With DFT (r2SCAN), we obtain for VFe₃Ga in Cmcm, No. 63 an EFG Vzz (V) of -0.76 ×10²¹ V/m², an EFG asymmetry parameter η at the V site of 0.16, a modulus of the vanadium nuclear quadrupole coupling e²Qq/h of 0.957 MHz, a highest NQR transition frequency for V of 0.205 MHz, an EFG Vzz (Ga) of 0.21 ×10²¹ V/m² and an EFG asymmetry parameter η at the Ga site of 0.34.
Calculations on TiCoPt in Cmcm, No. 63 with DFT (r2SCAN) yield an EFG Vzz (Ti) of -1.48 ×10²¹ V/m², an EFG asymmetry parameter η at the Ti site of 0.54, a modulus of the titanium nuclear quadrupole coupling e²Qq/h of 8.84 MHz, a highest NQR transition frequency for Ti of 1.84 MHz, an EFG Vzz (Co) of 2.77 ×10²¹ V/m² and an EFG asymmetry parameter η at the Co site of 0.46.
With r2SCAN+rVV10, we obtain for TlAuPaTe4 in P21/m an EFG Vzz (Tl) of 9.12 ×10²¹ V/m² and an EFG asymmetry parameter η at the Tl site of 0.38.
With DFT (r2SCAN), we obtain for Y₂MgSn₂ in Immm, No. 71 an EFG Vzz (Y) of -2.83 ×10²¹ V/m², an EFG asymmetry parameter η at the Y site of 0.84, an EFG Vzz (Mg) of 0.52 ×10²¹ V/m², an EFG asymmetry parameter η at the Mg site of 0.92, a modulus of the magnesium nuclear quadrupole coupling e²Qq/h of 2.50 MHz and a highest NQR transition frequency for Mg of 0.670 MHz.